DFT results

Calculations on NbMnAs(10-10) (P-62m) (film thickness 5.6 Å) with HSE12s (remark: not the ground state) yield a calculated band gap of 0.00 eV.
With HSE06 hybrid DFT, we obtain for a thin (110)-oriented layer of Ta₄Rh (≈10-Å-thick layer, film plane {310} in the underlying cubic frame) a work function of 4.05 eV.